Calculated properties

| Formula | Symmetry | Method | Volume [Å³ per atom] |
|---|---|---|---|
| NbNa₃Se₄ | Pmn2₁, no. 31 | PBE | 29 |
| brownmillerite FeMnCa₂O₅ | - | r2SCAN+U | 12 |
| SrPt5Te | P4/mmm | r2SCAN | 19 |
| MnYbB₄ | P4/mmm, no. 123 | r2SCAN | 10 |
| Bi₈Ni₈Cs | Cmmm, no. 65 | r2SCAN+rVV10 | 24 |
| Sc2Co3Si5 | Ibam | r2SCAN | 14 |
| WVFeO₇ | P1̄, no. 2 | r2SCAN+U | 18 |
| monofluorosilane (SiH₃F) | Cmc2₁, no. 36 | r2SCAN+D4 | 13 |
| Tc₂NiO₆ | P4₂/mnm, no. 136 | r2SCAN+U | 11 |
| ScRbSe₂ | R3̄m, no. 166 | r2SCAN+rVV10 | 27 |
| InNiTb | P6̄2m, no. 189 | PBE | 21 |
| BeKAs | P2₁3, no. 198 | r2SCAN+rVV10 | 22 |
| BaPdO2 | P4/mmm | r2SCAN | 16 |
| Au₄Mn | I4/m, no. 87 | r2SCAN | 17 |
| ZrRbCsI₆ | F4̄3m, no. 216 | r2SCAN+rVV10 | 43 |
| Cr₅K₂O₁₂ | F4̄3m, no. 216 | r2SCAN | 17 |